{"formula": "BaIr₂GeB", "sg": "#107", "xc": "DFT-r2SCAN", "Ba 5p orbital occupancy per atom": 6.0, "mean energy of the filled barium 5p states measured from the Fermi level [eV]": -13.76, "Ir 5d orbital occupancy per atom": 8.0, "mean energy of the filled iridium 5d states measured from the Fermi level [eV]": -3.43, "Ge 4s orbital occupancy per atom": 1.6, "mean energy of the filled germanium 4s states measured from the Fermi level [eV]": -9.03}
{"formula": "CsLaTe₃O₈", "sg": "#2", "xc": "DFT-r2SCAN", "energy above hull (E_hull) [meV per atom]": 0.0, "cohesive energy per atom [eV/atom]": 4.43, "mass density [g/cm^3]": 5.40, "formation energy with SOC [eV/atom]": -1.795}
{"formula": "SrAu₂Al", "sg": "#62", "xc": "DFT-r2SCAN", "first-neighbor distance r(Au–Al) [Å]": 2.54, "first-neighbor distance r(Sr–Au) [Å]": 3.23}
{"formula": "HoTe₃", "sg": "#63", "xc": "r2SCAN+rVV10", "hyperbolic bandwidth [eV]": 1.98, "mean interband ε″ (800–2500 nm)": 17}
{"formula": "V₂Te₃", "sg": "#12", "xc": "r2SCAN+rVV10", "unsigned on-site spin magnetic moment (V, w/ SOC) [μB]": 1.65}
{"formula": "La₃Fe₂Cu₂Si₄", "sg": "#71", "xc": "DFT-r2SCAN", "bulk modulus [GPa]": 93}
{"formula": "CaCu₂Al₂", "sg": "#129", "xc": "DFT-r2SCAN", "electronic DOS at the Fermi energy [per eV per atom]": 0.45}
{"formula": "CsCrSnCl₆", "sg": "#149", "xc": "r2SCAN+U+rVV10 shifted to the HSE06 gap", "n_⊥c (λ = 589 nm)": 1.89, "refractive index n_c at 589 nm": 1.81}